{"compound": "AlTiGe", "space_group": "P4/nmm", "method": "r2SCAN meta-GGA", "EFG V_zz (Ti) [×10²¹ V/m²]": 1.57, "Ti-site field-gradient asymmetry parameter": 0.00, "modulus of the titanium nuclear quadrupole coupling e²Qq/h [MHz]": 9.39, "highest NQR transition frequency for Ti [MHz]": 2.01, "EFG V_zz (Al) [×10²¹ V/m²]": -3.17, "Al-site field-gradient asymmetry parameter": 0.00}
{"compound": "Au2Ag3Pd2", "space_group": "C2/m", "method": "r2SCAN meta-GGA", "EFG V_zz (Pd) [×10²¹ V/m²]": 0.45, "Pd-site field-gradient asymmetry parameter": 0.75, "modulus of the palladium nuclear quadrupole coupling e²Qq/h [MHz]": 7.12, "highest NQR transition frequency for Pd [MHz]": 1.96}
{"compound": "Pt2AgF11", "space_group": "I4/mcm", "method": "r2SCAN meta-GGA", "EFG V_zz (Ag) [×10²¹ V/m²]": 7.57, "Ag-site field-gradient asymmetry parameter": 0.00}
{"compound": "Cr8Mn3CuSe16", "space_group": "R3m", "method": "r2SCAN meta-GGA", "EFG V_zz (Cu) [×10²¹ V/m²]": 0.71, "Cu-site field-gradient asymmetry parameter": 0.00, "modulus of the copper nuclear quadrupole coupling e²Qq/h [MHz]": 3.78, "highest NQR transition frequency for Cu [MHz]": 1.89}
{"compound": "Zn2Rh", "space_group": "Fddd", "method": "r2SCAN meta-GGA", "EFG V_zz (Rh) [×10²¹ V/m²]": -2.74, "Rh-site field-gradient asymmetry parameter": 0.60, "EFG V_zz (Zn) [×10²¹ V/m²]": -4.65, "Zn-site field-gradient asymmetry parameter": 0.75, "modulus of the zinc nuclear quadrupole coupling e²Qq/h [MHz]": 13.7, "highest NQR transition frequency for Zn [MHz]": 3.78}
{"compound": "C11H10Cl2N2O9", "space_group": "P21212", "method": "r2SCAN+rVV10", "EFG V_zz (N) [×10²¹ V/m²]": 1.85, "N-site field-gradient asymmetry parameter": 0.37, "modulus of the nitrogen nuclear quadrupole coupling e²Qq/h [MHz]": 0.916, "highest NQR transition frequency for N [MHz]": 0.772, "EFG V_zz (Cl) [×10²¹ V/m²]": -0.34, "Cl-site field-gradient asymmetry parameter": 0.77}
{"compound": "La3Ni2Rh7", "space_group": "R-3m", "method": "r2SCAN meta-GGA", "EFG V_zz (Ni) [×10²¹ V/m²]": 1.77, "Ni-site field-gradient asymmetry parameter": 0.00, "modulus of the nickel nuclear quadrupole coupling e²Qq/h [MHz]": 6.94, "highest NQR transition frequency for Ni [MHz]": 3.47}
{"compound": "SnNiCu2", "space_group": "P4/mmm", "method": "r2SCAN meta-GGA", "EFG V_zz (Cu) [×10²¹ V/m²]": -3.67, "Cu-site field-gradient asymmetry parameter": 0.37, "modulus of the copper nuclear quadrupole coupling e²Qq/h [MHz]": 19.5, "highest NQR transition frequency for Cu [MHz]": 9.98, "EFG V_zz (Ni) [×10²¹ V/m²]": -4.67, "Ni-site field-gradient asymmetry parameter": 0.00}
{"compound": "RhTeAt", "space_group": "C2/m", "method": "r2SCAN+rVV10", "EFG V_zz (Rh) [×10²¹ V/m²]": -2.17, "Rh-site field-gradient asymmetry parameter": 0.40, "EFG V_zz (Te) [×10²¹ V/m²]": -10.2, "Te-site field-gradient asymmetry parameter": 0.84, "EFG V_zz (At) [×10²¹ V/m²]": 31.3, "At-site field-gradient asymmetry parameter": 0.51}
{"compound": "MgNa4Si2Se6", "space_group": "C2", "method": "r2SCAN meta-GGA", "EFG V_zz (Mg) [×10²¹ V/m²]": 0.23, "Mg-site field-gradient asymmetry parameter": 0.43, "modulus of the magnesium nuclear quadrupole coupling e²Qq/h [MHz]": 1.10, "highest NQR transition frequency for Mg [MHz]": 0.319, "EFG V_zz (Si) [×10²¹ V/m²]": -3.32, "Si-site field-gradient asymmetry parameter": 0.07}
{"compound": "MoYB3", "space_group": "P21/m", "method": "r2SCAN meta-GGA", "EFG V_zz (Y) [×10²¹ V/m²]": 3.93, "Y-site field-gradient asymmetry parameter": 0.83, "EFG V_zz (Mo) [×10²¹ V/m²]": -3.56, "Mo-site field-gradient asymmetry parameter": 0.29, "modulus of the molybdenum nuclear quadrupole coupling e²Qq/h [MHz]": 1.89, "highest NQR transition frequency for Mo [MHz]": 0.559}
{"compound": "Cu4CaSi3", "space_group": "P4/mmm", "method": "r2SCAN meta-GGA", "EFG V_zz (Ca) [×10²¹ V/m²]": 0.64, "Ca-site field-gradient asymmetry parameter": 0.00, "modulus of the calcium nuclear quadrupole coupling e²Qq/h [MHz]": 0.630, "highest NQR transition frequency for Ca [MHz]": 0.135, "EFG V_zz (Cu) [×10²¹ V/m²]": 2.05, "Cu-site field-gradient asymmetry parameter": 0.22}
{"compound": "Co3Cr", "space_group": "Pmmn", "method": "r2SCAN meta-GGA", "EFG V_zz (Cr) [×10²¹ V/m²]": 1.03, "Cr-site field-gradient asymmetry parameter": 0.46, "modulus of the chromium nuclear quadrupole coupling e²Qq/h [MHz]": 3.74, "highest NQR transition frequency for Cr [MHz]": 1.93}
{"compound": "SnCaSi4O10", "space_group": "P4/ncc", "method": "r2SCAN meta-GGA", "EFG V_zz (Si) [×10²¹ V/m²]": -2.64, "Si-site field-gradient asymmetry parameter": 0.32}
{"compound": "BiCsO3", "space_group": "R-3", "method": "r2SCAN meta-GGA", "EFG V_zz (Cs) [×10²¹ V/m²]": -4.52, "Cs-site field-gradient asymmetry parameter": 0.00, "modulus of the cesium nuclear quadrupole coupling e²Qq/h [MHz]": 0.375, "highest NQR transition frequency for Cs [MHz]": 0.080, "EFG V_zz (Bi) [×10²¹ V/m²]": 2.66, "Bi-site field-gradient asymmetry parameter": 0.00}
{"compound": "SnInMg6", "space_group": "P4/mmm", "method": "r2SCAN meta-GGA", "EFG V_zz (In) [×10²¹ V/m²]": -1.94, "In-site field-gradient asymmetry parameter": 0.00, "modulus of the indium nuclear quadrupole coupling e²Qq/h [MHz]": 36.3, "highest NQR transition frequency for In [MHz]": 6.05, "EFG V_zz (Sn) [×10²¹ V/m²]": 1.25, "Sn-site field-gradient asymmetry parameter": 0.00}
{"compound": "CaY2Ag6", "space_group": "P6/mmm", "method": "r2SCAN meta-GGA", "EFG V_zz (Ca) [×10²¹ V/m²]": 0.94, "Ca-site field-gradient asymmetry parameter": 0.00, "modulus of the calcium nuclear quadrupole coupling e²Qq/h [MHz]": 0.932, "highest NQR transition frequency for Ca [MHz]": 0.200, "EFG V_zz (Y) [×10²¹ V/m²]": -1.99, "Y-site field-gradient asymmetry parameter": 0.00}
{"compound": "Rb3AuClF", "space_group": "P21/m", "method": "r2SCAN+rVV10", "EFG V_zz (Cl) [×10²¹ V/m²]": 0.32, "Cl-site field-gradient asymmetry parameter": 0.17, "modulus of the chlorine nuclear quadrupole coupling e²Qq/h [MHz]": 0.638, "highest NQR transition frequency for Cl [MHz]": 0.321, "EFG V_zz (F) [×10²¹ V/m²]": 0.38, "F-site field-gradient asymmetry parameter": 0.87}
{"compound": "LiBaCeSe3", "space_group": "Cmcm", "method": "r2SCAN+rVV10", "EFG V_zz (Li) [×10²¹ V/m²]": -0.046, "Li-site field-gradient asymmetry parameter": 0.25, "modulus of the lithium nuclear quadrupole coupling e²Qq/h [MHz]": 0.044, "highest NQR transition frequency for Li [MHz]": 0.022, "EFG V_zz (Ba) [×10²¹ V/m²]": -3.00, "Ba-site field-gradient asymmetry parameter": 0.57}
{"compound": "Li3Pb2Cl7", "space_group": "Cmc21", "method": "r2SCAN+rVV10", "EFG V_zz (Pb) [×10²¹ V/m²]": -6.20, "Pb-site field-gradient asymmetry parameter": 0.80}
{"compound": "Co2CuBr6", "space_group": "C2/c", "method": "r2SCAN+U+rVV10", "EFG V_zz (Cu) [×10²¹ V/m²]": -12.8, "Cu-site field-gradient asymmetry parameter": 0.05, "modulus of the copper nuclear quadrupole coupling e²Qq/h [MHz]": 68.2, "highest NQR transition frequency for Cu [MHz]": 34.1, "EFG V_zz (Co) [×10²¹ V/m²]": 2.03, "Co-site field-gradient asymmetry parameter": 0.22}
{"compound": "CrF5", "space_group": "Pnma", "method": "r2SCAN+U+rVV10", "EFG V_zz (Cr) [×10²¹ V/m²]": 5.02, "Cr-site field-gradient asymmetry parameter": 0.37, "modulus of the chromium nuclear quadrupole coupling e²Qq/h [MHz]": 18.2, "highest NQR transition frequency for Cr [MHz]": 9.31}
{"compound": "Rh2AlO6", "space_group": "P42/mnm", "method": "r2SCAN meta-GGA", "EFG V_zz (Al) [×10²¹ V/m²]": 0.92, "Al-site field-gradient asymmetry parameter": 0.22, "modulus of the aluminum nuclear quadrupole coupling e²Qq/h [MHz]": 3.26, "highest NQR transition frequency for Al [MHz]": 0.969, "EFG V_zz (Rh) [×10²¹ V/m²]": -9.88, "Rh-site field-gradient asymmetry parameter": 0.83}
{"compound": "NaAuThTe3", "space_group": "Cmcm", "method": "r2SCAN+rVV10", "EFG V_zz (Na) [×10²¹ V/m²]": 0.24, "Na-site field-gradient asymmetry parameter": 0.99, "modulus of the sodium nuclear quadrupole coupling e²Qq/h [MHz]": 0.594, "highest NQR transition frequency for Na [MHz]": 0.342, "EFG V_zz (Th) [×10²¹ V/m²]": 8.87, "Th-site field-gradient asymmetry parameter": 0.28}
{"compound": "In5Li2", "space_group": "P4/mbm", "method": "r2SCAN meta-GGA", "EFG V_zz (Li) [×10²¹ V/m²]": -0.01}
{"compound": "C17H14ClN3O4S", "space_group": "P-1", "method": "r2SCAN+rVV10", "EFG V_zz (S) [×10²¹ V/m²]": 17.8, "S-site field-gradient asymmetry parameter": 0.80, "modulus of the sulfur nuclear quadrupole coupling e²Qq/h [MHz]": 29.8, "highest NQR transition frequency for S [MHz]": 16.4, "EFG V_zz (Cl) [×10²¹ V/m²]": 34.8, "Cl-site field-gradient asymmetry parameter": 0.13}
{"compound": "Ag2Cs2Se3", "space_group": "C2/c", "method": "r2SCAN+rVV10", "EFG V_zz (Cs) [×10²¹ V/m²]": 5.94, "Cs-site field-gradient asymmetry parameter": 0.29, "modulus of the cesium nuclear quadrupole coupling e²Qq/h [MHz]": 0.492, "highest NQR transition frequency for Cs [MHz]": 0.105, "EFG V_zz (Ag) [×10²¹ V/m²]": -17.9, "Ag-site field-gradient asymmetry parameter": 0.50}
{"compound": "(H3O)2C2O2N8", "space_group": "C2/m", "method": "r2SCAN+rVV10", "EFG V_zz (C) [×10²¹ V/m²]": 1.36, "C-site field-gradient asymmetry parameter": 0.16}
{"compound": "Na3Sr2EuBiSb2", "space_group": "Amm2", "method": "r2SCAN+rVV10", "EFG V_zz (Sr) [×10²¹ V/m²]": 5.02, "Sr-site field-gradient asymmetry parameter": 0.15, "modulus of the strontium nuclear quadrupole coupling e²Qq/h [MHz]": 37.1, "highest NQR transition frequency for Sr [MHz]": 6.16, "EFG V_zz (Eu) [×10²¹ V/m²]": 10.6, "Eu-site field-gradient asymmetry parameter": 0.00}
{"compound": "Pd2Sr3Ge3", "space_group": "Cmcm", "method": "r2SCAN meta-GGA", "EFG V_zz (Pd) [×10²¹ V/m²]": 4.99, "Pd-site field-gradient asymmetry parameter": 0.38, "modulus of the palladium nuclear quadrupole coupling e²Qq/h [MHz]": 79.6, "highest NQR transition frequency for Pd [MHz]": 23.3}
{"compound": "AlTiHf2", "space_group": "Pmma", "method": "r2SCAN meta-GGA", "EFG V_zz (Ti) [×10²¹ V/m²]": 1.55, "Ti-site field-gradient asymmetry parameter": 0.75, "modulus of the titanium nuclear quadrupole coupling e²Qq/h [MHz]": 9.26, "highest NQR transition frequency for Ti [MHz]": 1.87, "EFG V_zz (Al) [×10²¹ V/m²]": 1.92, "Al-site field-gradient asymmetry parameter": 0.39}
{"compound": "Pu3CeK3Se8", "space_group": "R-3m", "method": "r2SCAN+rVV10", "EFG V_zz (K) [×10²¹ V/m²]": -1.14, "K-site field-gradient asymmetry parameter": 0.32, "modulus of the potassium nuclear quadrupole coupling e²Qq/h [MHz]": 1.66, "highest NQR transition frequency for K [MHz]": 0.845}